crystal, symmetry, functional, E_surf [J/m²]
MnFeO3(2-1-13), R3, DFT-r2SCAN, 1.13
Ba6Ni3O10(001), Immm, DFT-r2SCAN, 0.44